r2SCAN predicts that V4Cr2N3 in C2 has a near-Fermi-level density of states (DOS, window half-width ≈ 0.2 eV) of 0.814 states/eV per atom, a shear modulus (VRH average) of 147.8 GPa, an isotropic Young's modulus in the Voigt–Reuss–Hill (VRH) scheme of 380.1 GPa, a ν_VRH of 0.285, a longitudinal sound velocity vl (polycrystalline) of 8.749 km/s and a shear sound speed (polycrystalline) of 4.793 km/s.

TPSS predicts that WNi3Ga2 in P4/mmm has a near-Fermi-level density of states (DOS, window half-width ≈ 0.2 eV) of 0.623 states/eV per atom.

HSE06 predicts that niobium hemicarbide in P-3m1 (under biaxial strain of +0.8% in the (10-10) plane) has a near-Fermi-level density of states (DOS, window half-width ≈ 0.2 eV) of 0.222 states/eV per atom, an average Fermi velocity of 3.709 10⁵ m/s, an energy relative to the unstrained structure of 1.938 meV/atom and an average in-plane normal stress (+ tensile, − compressive) of 3.234 GPa.

HSEsol+SOC predicts that Sr2Ru4Ge2AsP in Amm2 (remark: doubtful) has a near-Fermi-level density of states (DOS, window half-width ≈ 0.2 eV) of 0.319 states/eV per atom.

r2SCAN gives HfPtSi in Imm2 a near-Fermi-level density of states (DOS, window half-width ≈ 0.2 eV) of 0.496 states/eV per atom, a shear modulus (VRH average) of 86.12 GPa, an isotropic Young's modulus in the Voigt–Reuss–Hill (VRH) scheme of 224.5 GPa, a total energy with respect to the Pnma structure of 59.94 meV/atom, a ν_VRH of 0.303 and a longitudinal sound velocity vl (polycrystalline) of 4.752 km/s.

v2-sregTM predicts that La2Cu2I in P-6m2 (in the La2Ni2I lattice) has a near-Fermi-level density of states (DOS, window half-width ≈ 0.2 eV) of 0.721 states/eV per atom.

PBEsol gives WNiB in Cmcm (in the TaNiB lattice) a near-Fermi-level density of states (DOS, window half-width ≈ 0.2 eV) of 0.523 states/eV per atom, a Drude plasma energy ħω_p averaged over directions of 4.744 eV and a ρ0λ averaged over transport directions of 10.39 10⁻¹⁶ Ω m².

PBEsol gives W4Rh in R-3m (in the Nb4Rh lattice) a near-Fermi-level density of states (DOS, window half-width ≈ 0.2 eV) of 1.222 states/eV per atom, a Drude plasma energy ħω_p averaged over directions of 4.886 eV, a Drude plasma frequency for light polarized in the basal plane of 4.624 eV, a ρ0λ averaged over transport directions of 8.048 10⁻¹⁶ Ω m², a ρλ figure of merit for basal-plane transport of 8.706 10⁻¹⁶ Ω m² and a ρ × λ parallel to the c axis of 6.991 10⁻¹⁶ Ω m².

rev-vdW-DF2 predicts that CoNi2Ag in R-3m has a near-Fermi-level density of states (DOS, window half-width ≈ 0.2 eV) of 1.241 states/eV per atom, an average Fermi velocity of 2.838 10⁵ m/s, a spin polarization ratio near the Fermi energy of -73.02 % and a largest atomic spin magnetic moment of 1.735 μB.

AM05 gives fluorite-type cobalt disilicide (under biaxial strain of +1% in the (001) plane) a near-Fermi-level density of states (DOS, window half-width ≈ 0.2 eV) of 0.345 states/eV per atom, an average Fermi velocity of 7.431 10⁵ m/s, a Drude plasma energy ħω_p averaged over directions of 6.428 eV, a Drude plasma frequency for light polarized in the basal plane of 6.480 eV, an unscreened plasma frequency along c of 6.321 eV and a ρ0λ averaged over transport directions of 9.253 10⁻¹⁶ Ω m². Experimentally, unstrained CoSi2 (Fm-3m) has a plasma energy of 5.8 eV (optical).

r2SCAN predicts that Nb4C2SiSn in P-6m2 (in the Hf4C2SiSn lattice) has a near-Fermi-level density of states (DOS, window half-width ≈ 0.2 eV) of 0.518 states/eV per atom.

HSE06 gives Ti2Co in I4/mmm (under an applied pressure of 4 GPa) a near-Fermi-level density of states (DOS, window half-width ≈ 0.2 eV) of 0.537 states/eV per atom, a spin polarization ratio near the Fermi energy of 12.58 % and a largest atomic spin magnetic moment of 1.616 μB.